Computed values

r2SCAN meta-GGA run on Pt2FeGa (P4/mmm) finished: Fermi-level density of states = 0.49 per eV per atom
r2SCAN meta-GGA run on SrAg2GaSn (Imm2) finished: bare Drude plasma energy = 4.68 eV, lowest unscreened intraband plasma energy over electric-field directions = 4.14 eV, lowest plasmon energy ħω_pl = 11.55 eV, solar absorptivity of the opaque material = 42 %, T_vis of a 10 nm film = 20 %, hyperbolic spectral bandwidth Δ(ħω) = 0.00 eV
r²SCAN shifted to the HSE06 gap run on AgGaCr2O8 (P-3) finished: direct absorption edge (α = 1 μm⁻¹) = 3.23 eV, calculated optical absorption onset relative to Eg = 0.14 eV, direct absorption edge (α = 10 μm⁻¹) = 3.32 eV, absorption coefficient at 589 nm from direct transitions = 0.00 per μm, η_max of an ideal 0.5 μm thick solar cell (direct transitions only) = 2.6 %
r2SCAN meta-GGA run on Y2TiNbGe2 (P-4m2) finished: 4s-projected electron count per Ge site in the occupied bands = 1.3, occupied Ge 4s band center relative to the Fermi level = -8.57 eV, 4p-projected electron count per Ge site in the occupied bands = 3.2, occupied Ge 4p band center relative to the Fermi level = -2.38 eV
r²SCAN+rVV10 run on IrTe6I3 (R-3c) finished: modulus of rigidity (G) = 9.6 GPa, Young's modulus E = 24.9 GPa, Poisson's ratio = 0.29, ρ_calc = 6.45 g/cc, bulk modulus (K) = 18.8 GPa, universal elastic anisotropy (AU) = 4.0
r²SCAN+rVV10 run on NiBi2 (Pnma) finished: absorption cross section per particle volume (C_abs/V) for a small sphere immersed in water, 400 to 700 nm = 12 μm²/μm³, absorption cross section per particle volume (C_abs/V) for a small sphere immersed in water, 700 to 1350 nm = 3.8 μm²/μm³
r²SCAN+rVV10 run on Co(ClO4)2 (R-3) finished: net magnetization = 0.3 μ_B/atom
r²SCAN+U run on Fe2(PO4)3 (R-3c) finished: spontaneous magnetization = 0.62 T, spin polarization ratio at the Fermi level = -100 %
r²SCAN+U run on CaCo2(P2O7)2 (P1) finished: energy offset ΔE to the next same-spin valence band = 0.00 eV
r²SCAN+U+rVV10 run on (NH4)2Cu(PO3F)2·2H2O (C2/m) finished: energy above the convex hull = 10 meV atom⁻¹, ρ_calc = 2.39 g/cc
r2SCAN meta-GGA run on Ba2CuO4 (I4/mmm) finished: ρλ figure of merit along the worst transport axis = 116 ×10⁻¹⁶ Ω m²
r2SCAN meta-GGA run on RbPbTaO4 (P21/m) finished: nearest-neighbour Ta–O distance = 1.81 Å, nearest-neighbour Pb–O distance = 2.23 Å, nearest-neighbour Rb–O distance = 2.79 Å